First-principles data

PBEsol gives Ir3Co3Sc2B4 (P6/mmm) (1 + 1 superlattice) a DOS near EF (about ±0.4 eV) of 0.575 states/eV per atom, a spin polarization ratio near the Fermi energy of 3.05 % and a largest atomic spin magnetic moment of 0.212 Bohr magnetons. PBEsol predicts that Y2CdZn (Pmma) has a DOS near EF (about ±0.4 eV) of 0.917 states/eV per atom. PBEsol gives Nb4P2BN (P-3m1) (1 + 1 superlattice) a DOS near EF (about ±0.4 eV) of 0.410 states/eV per atom. r2SCAN gives Sc4BC (P-4m2) (2 + 2 superlattice) a DOS near EF (about ±0.4 eV) of 0.860 states/eV per atom. PBEsol gives TaNbMn2Ni4 (P4/mmm) (1 + 1 superlattice) a DOS near EF (about ±0.4 eV) of 0.802 states/eV per atom, a spin polarization ratio near the Fermi energy of -17.23 % and a largest atomic spin magnetic moment of 2.094 Bohr magnetons. rSCAN predicts that NiCoPdMoGe2 (P4mm) (1 + 1 superlattice) (remark: doubtful: the average over energy may be far from the value at the Fermi level itself, and can even change the other way) has a DOS near EF (about ±0.4 eV) of 0.792 states/eV per atom. LDA predicts that Cr3Si-type Nb3Si has a DOS near EF (about ±0.4 eV) of 1.109 states/eV per atom. WC gives Fe2Pt2NiAuCu2 (P-4m2) (1 + 1 superlattice) a DOS near EF (about ±0.4 eV) of 0.618 states/eV per atom, a spin polarization ratio near the Fermi energy of -55.89 % and a largest atomic spin magnetic moment of 3.113 Bohr magnetons. HISS predicts that WVLa2N4 (P4/mmm) (1 + 1 superlattice) has a DOS near EF (about ±0.4 eV) of 0.282 states/eV per atom. AM05 predicts that Cr2V (Fd-3m) has a DOS near EF (about ±0.4 eV) of 1.251 states/eV per atom. HSE06 gives WMoVSi3C6 (P3m1) (1 + 1 superlattice) a DOS near EF (about ±0.4 eV) of 0.281 states/eV per atom. r2SCAN predicts that IrCoVSi3 (R3m) (1 + 1 superlattice) has a DOS near EF (about ±0.4 eV) of 0.555 states/eV per atom. LAK predicts that RuOsN4 (P2/m) (1 + 1 superlattice) has a DOS near EF (about ±0.4 eV) of 0.372 states/eV per atom. SOGGA11 predicts that InIrPdCa2 (Pmmm) (1 + 1 superlattice) has a DOS near EF (about ±0.4 eV) of 0.442 states/eV per atom. LDA predicts that Ni5Cu5Mn2 (Pmm2) (1 + 1 superlattice) (remark: not the ground state) has a DOS near EF (about ±0.4 eV) of 0.936 states/eV per atom, a spin polarization ratio near the Fermi energy of -16.54 % and a largest atomic spin magnetic moment of 3.393 Bohr magnetons. rSCAN predicts that GaAlIn2N2As2 (Pm) (1 + 1 superlattice) has a DOS near EF (about ±0.4 eV) of 0.083 states/eV per atom. AM05 gives SnIr4Sc2Ge (P4/mmm) (1 + 1 superlattice) a DOS near EF (about ±0.4 eV) of 0.256 states/eV per atom. mBEEF gives Cr4BC (P4/nbm) (1 + 1 superlattice) a DOS near EF (about ±0.4 eV) of 0.775 states/eV per atom. r2SCAN+rVV10 predicts that Cu6PtPdMg4 (R-3m) (1 + 1 superlattice) has a DOS near EF (about ±0.4 eV) of 0.307 states/eV per atom. PBEsol predicts that Zn2Ca3Sr3 (Pmma) (2 + 2 superlattice) has a DOS near EF (about ±0.4 eV) of 0.987 states/eV per atom. optPBE-vdW predicts that Nb2Cd3Ir3 (R-3m) (1 + 1 superlattice) has a DOS near EF (about ±0.4 eV) of 0.815 states/eV per atom. r2SCAN predicts that ZrHfSc2N4 (P4/mmm) (2 + 2 superlattice) has a DOS near EF (about ±0.4 eV) of 0.212 states/eV per atom. optB88-vdW predicts that Sr2Au3Al4As (P-4m2) has a DOS near EF (about ±0.4 eV) of 0.435 states/eV per atom. PBEsol gives Au10CrTi (Pmmm) (1 + 1 superlattice) a DOS near EF (about ±0.4 eV) of 0.606 states/eV per atom, a spin polarization ratio near the Fermi energy of 11.81 % and a largest atomic spin magnetic moment of 3.496 Bohr magnetons.